Computed values

* amorphous In-Ga oxide (In:Ga = 1:1), O atom (neighbours Ga at 1.91 Å (which has 5 O), In at 2.04 Å (5 O), In at 2.13 Å (6 O)), defect-free, quenched sample 6, 1 eV broadening, energy scale calibrated to ZnO's measured peak: r²SCAN with a full core hole (remark: not checked against measurements; a learned potential made the glass) absolute height of the 1st of 3 peaks in the oxygen K-edge absorption spectrum 0.78 Mb, O K-edge XAS peak cross-section (peak 2 of 3) 1.01 Mb, σ$_{peak}$ (O K-edge XAS, peak 3 of 3) 0.35 Mb